Simulation summary

r²SCAN+rVV10 run on Cs2SrCl4 in Pbam finished: enthalpy of formation = -2.57 eV/atom
DFT-r2SCAN run on BaRhPdSb₂ in P4/nmm, #129 finished: enthalpy of formation = -0.81 eV/atom
DFT-r2SCAN run on La₃Pt₂Ge₃ in Cmcm, #63 finished: enthalpy of formation = -1.15 eV/atom
DFT-r2SCAN run on Na₃Mn₂NpSe₆ in C2/m, #12 finished: enthalpy of formation = -1.28 eV/atom
r²SCAN+U run on Na₂InUBr₈ in P2/m, #10 finished: enthalpy of formation = -1.50 eV/atom
DFT-r2SCAN run on CoNi₁₄Pd in Amm2, #38 finished: enthalpy of formation = 0.04 eV/atom
DFT-r2SCAN run on Ca₆Mg₃Al in P2₁/m, #11 finished: enthalpy of formation = -0.08 eV/atom
DFT-r2SCAN run on Sc₄Sb₂TeSe in P2/m, #10 finished: enthalpy of formation = -1.33 eV/atom
r²SCAN+rVV10 run on C₁₂H₁₄Br₂N₂PdS in P-1, #2 finished: enthalpy of formation = -0.09 eV/atom
DFT-r2SCAN run on Ba₃Ag₄Ga₂ in C2/m, #12 finished: enthalpy of formation = -0.32 eV/atom
DFT-r2SCAN run on HfZrGe₄ in Amm2, #38 finished: enthalpy of formation = -0.55 eV/atom
DFT-r2SCAN run on NaAgCdF₄ in Imma, #74 finished: enthalpy of formation = -2.19 eV/atom
DFT-r2SCAN run on AgCu₂HS₂O₁₀ in C2/m, #12 finished: enthalpy of formation = -0.98 eV/atom
DFT-r2SCAN run on Fe₃Rh₄In in P4/mmm, #123 finished: enthalpy of formation = -0.29 eV/atom
r²SCAN+rVV10 run on RbPdPuS₃ in P2₁/m, #11 finished: enthalpy of formation = -1.38 eV/atom
DFT-r2SCAN run on Nb₅Mo₄Zn in P4/mmm, #123 finished: enthalpy of formation = -0.11 eV/atom
DFT-r2SCAN run on La2Ni3Ru in R-3m finished: enthalpy of formation = -0.25 eV/atom
DFT-r2SCAN run on Mg6PtAu2 in Immm finished: enthalpy of formation = -0.52 eV/atom
DFT-r2SCAN run on In₆GaSn in P-1, #2 finished: enthalpy of formation = 0.04 eV/atom
DFT-r2SCAN run on Ni₃RhB₂ in C2/m, #12 finished: enthalpy of formation = -0.25 eV/atom
DFT-r2SCAN run on Ti₃Ni₂Pd₂As₄ in Pm, #6 finished: enthalpy of formation = -0.74 eV/atom
DFT-r2SCAN run on NiSi in C2/m, #12 finished: enthalpy of formation = -0.40 eV/atom [experimental value: NiSi (Pnma): formation enthalpy = -89.6 kJ/mol (298 K)]
r²SCAN+rVV10 run on YBiTe in P4/nmm, #129 finished: enthalpy of formation = -1.20 eV/atom
DFT-r2SCAN run on BaAu₄In₂Al in R-3m, #166 finished: enthalpy of formation = -0.47 eV/atom
DFT-r2SCAN run on K₂ZnCr₄O₁₄·2H₂O in P-1, #2 finished: enthalpy of formation = -1.71 eV/atom
DFT-r2SCAN run on Ca₃Au₄Ga₇ in C2/m, #12 finished: enthalpy of formation = -0.58 eV/atom
r²SCAN+rVV10 run on Li₂HfBr₆ in P-31m, #162 finished: enthalpy of formation = -1.67 eV/atom
r²SCAN+U run on KCu(HSeO₃)₂Cl in P2/c, #13 finished: enthalpy of formation = -1.15 eV/atom
r²SCAN+rVV10 run on Y6GeSb2Se3 in C2/m finished: enthalpy of formation = -1.71 eV/atom
r²SCAN+rVV10 run on Ca₄PbPo₅ in I4/mmm, #139 finished: enthalpy of formation = -1.36 eV/atom
DFT-r2SCAN run on LiAl(PO₄)F in P-1, #2 finished: enthalpy of formation = -2.97 eV/atom
DFT-r2SCAN run on double perovskite Ca₂GaNbO₆ finished: enthalpy of formation = -2.97 eV/atom